{"compound": "the product complex of the gas-phase ligand exchange SnH2Cl2 + AlH3 → SnH3Cl + AlH2Cl", "system": "singlet", "method": "ωB97X-D3(BJ)", "d(Sn–Cl) for the bond broken by the reaction [Å]": 3.30, "Mayer bond order of the Sn–Cl bond broken in the reaction": 0.11, "d(Al–H) for the bond broken by the reaction [Å]": 3.45, "Mayer bond order of the Al–H bond broken in the reaction": 0.00, "Sn-H internuclear distance for the bond formed in going from reactants to products [Å]": 1.68, "Mayer bond order of the Sn–H bond formed in the reaction": 0.95}
{"compound": "reactant complex (RC) for the ligand-exchange reaction SnCl₂ + Al(C₂H₅)₃ → Sn(C₂H₅)Cl + Al(C₂H₅)₂Cl in the gas phase", "system": "singlet state", "method": "ωB97X-D3(BJ)", "d(Sn–Cl) for the bond broken by the reaction [Å]": 2.45, "Mayer bond order of the Sn–Cl bond broken in the reaction": 0.75, "d(Al–C) for the bond broken by the reaction [Å]": 2.00, "Mayer bond order of the Al–C bond broken in the reaction": 0.96, "Sn-C internuclear distance for the bond formed in going from reactants to products [Å]": 3.39, "Mayer bond order of the Sn–C bond formed in the reaction": 0.05}